First-principles data

| Compound | Symmetry | System | Functional | Remark | Result |
|---|---|---|---|---|---|
| OH-terminated amorphous Ta₂O₅ (4.7 OH nm⁻²) | - | N atom (in C9H17N2Zr; bonded to 2 C and Zr; one of 2 alike) of the adsorbed product of the step O-H* + ZrCp(NMe2)3 → O-Zr(C5H5)(NMe2)2* + HNMe2, adsorbed at an areal density of 0.79/nm² | PBEsol ΔSCF on r2SCAN+rVV10 geometries | not checked against measurements; one small patch, and a learned potential made the glass; the surface is metastable, as it has a lower form; the product may have lower forms | ΔE_B N 1s relative to ZrCp(NMe2)3 in the gas phase, N with 2 C and Zr neighbours, averaged over 3 atoms -0.17 eV |
| reaction MoH2Cp2* + H* → MoHCp2* + H2* on Mo(111) | - | - | harmonic transition-state theory on RPBE//rev-vdW-DF2 | an adsorbate's ring lies on the surface, and has nearly left its metal; the barrier may be far too high, as the path may not begin at the reactant's lowest pose | log10 of the forward rate coefficient in s⁻¹ per surface site at 200 °C, for unit coverages of the reactants -15.3; log10 of the forward rate coefficient in s⁻¹ per surface site at 300 °C, for unit coverages of the reactants -10.3; log10 of the forward rate coefficient in s⁻¹ per surface site at 400 °C, for unit coverages of the reactants -6.9 |
| Mg1 O1 | - | iron dopant on a magnesium site (Fe_Mg), spin magnetic moments of 4 and 3 μB in charge states 0 and -1, respectively | r2SCAN | - | configuration-coordinate difference ΔQ between the q = 0 and q = -1 equilibrium geometries 1.19 amu^½ Å; maximum atomic displacement between charge states 0 and -1 0.13 Å |
| a free-standing (111) film of 5 cation layers cut from cubic (fluorite, Fm-3m) CeO2 | - | with 2 × (O added as a peroxide) on each face per 51 Å² cell | r2SCAN+rVV10 | not checked against measurements | mean bond length in cation plane 1 from each surface, averaged over both sides 2.361 Å; mean bond length in cation plane 2 from each surface, averaged over both sides 2.348 Å; mean bond length in cation plane 3 from each surface, averaged over both sides 2.350 Å |
| bimolecular gas-phase exchange Mo(CH₃)F₅ + Al(CH₃)₃ → Mo(CH₃)₂F₄ + Al(CH₃)₂F | - | - | transition-state theory with Eckart tunneling on r2SCAN-D4//ωB97X-D3(BJ) (ωB97X-V for some structures) | not checked against measurements; overstated, as the saddle lies below the reactants | log10 k at 100 °C (high-pressure limit, k in cm³ molecule⁻¹ s⁻¹) -9.7; log10 k at 200 °C (high-pressure limit, k in cm³ molecule⁻¹ s⁻¹) -10.6; log10 k at 300 °C (high-pressure limit, k in cm³ molecule⁻¹ s⁻¹) -11.3; log10 k at 400 °C (high-pressure limit, k in cm³ molecule⁻¹ s⁻¹) -11.9 |
| Hf1 O2 | Pca2₁, no. 29 | vacancy–carbon defect pair (Va_O–C_O), charge +1, spin 1/2, on the O site with 4 Hf at a mean 2.18 Å and the O site with 4 Hf at a mean 2.18 Å, about C1 symmetry, nucleus: Hf with 6 O at 2.06 to 2.34 Å and 1 C at 2.44 Å, 2.44 Å from the atom with the most spin | DD-PBE0 on HSE06 geometries | this charge is never the stable one; the electron may be partly the host's own | Voronoi spin population of the atom 0.039 electrons |
| vacancy on an O site in a stack of m-HfO₂(010) with Mo(110) electrodes on both sides | - | 4-fold Hf-coordinated site in m-HfO₂, 4.1 Å from the electrode's outermost plane at interface 2, 9.4×10¹³ cm⁻² | LAK | one site in one model; only metastable here; only its sign was checked against measurements | change in n-type Schottky barrier height, ΔSBH_n (positive with rising EWF) 0.04 eV |
| 4H-SiC | - | fluorine–scandium defect pair (Fᵢ–Sc_Si), 4H polytype, charge +1, spin 1/2, on the quasi-cubic site of Si, about Cs symmetry, nucleus: Si with 4 C at 1.84 to 1.97 Å and 1 Sc at 2.60 Å, 1.88 Å from the atom with the most spin | HSE06 | - | Voronoi spin population of the atom 0.008 electrons; integrated s spin density inside the atomic PAW sphere -0.002 electrons; local p-channel spin population (PAW-sphere projection) -0.005 electrons; N_d↑ − N_d↓ in the atom's PAW sphere 0.009 electrons |